Computed values

At the BEEF-vdW level, KGaTe2 [I-42d] shows a formation enthalpy of -0.69 eV per atom.
At the GGA-PBEsol level, NaAlAsH [P63mc] shows a formation enthalpy of -0.41 eV per atom.
According to PET-OMat-S (machine-learned potential), CeAu2In [Fm-3m] has a formation enthalpy of -0.66 eV per atom.
At the HSE level, PtSnSb [Pmn21] (remark: doubtful: it includes the strain energy of another functional's geometry) shows a formation enthalpy of -0.56 eV per atom.